Computed values

We ran r²SCAN+rVV10 on Bi/InSe monolayer with one upper-face Se monovacancy (one Bi atom, no substrate) (as adsorbed, incident from above) and found that its Bader effective charge of Bi, positive for electron loss is -0.11 e, its Bi magnetic moment (Hirshfeld) is 0.50 μ_B, its total magnetisation is 1 μ_B and its shortest Bi–In interatomic distance is 2.88 angstrom. We ran detailed balance with unit sticking on optB88-vdW//rev-vdW-DF2 on CH₃OH adsorbed on the Si-terminated Mo₅Si₃(110) surface (remark: the same calculation in rev-vdW-DF2 missed its lab check on binding energies) and found that its base-10 logarithm of the desorption rate constant in s⁻¹ at 200 °C is 10.3, its base-10 logarithm of the desorption rate constant in s⁻¹ at 300 °C is 11.4 and its base-10 logarithm of the desorption rate constant in s⁻¹ at 400 °C is 12.1. We ran HSE06-D3//r²SCAN+rVV10 on hexafluoroacetylacetone (enol) adsorbed on fluorinated α-Al2O3(0001), with 15.3 bridging F per nm² (not dissociated, surface concentration 0.73E14 cm-2) (remark: not checked against measurements) and found that its adsorption energy, negative when adsorption is favourable is -0.49 eV. When the reaction CH2NH* → CH2* + NH* on Mo/Si-terminated tetragonal MoSi2(110) is calculated with RPBE//rev-vdW-DF2 (remark: not checked against measurements), the reaction energy with each species adsorbed separately is -0.56 eV.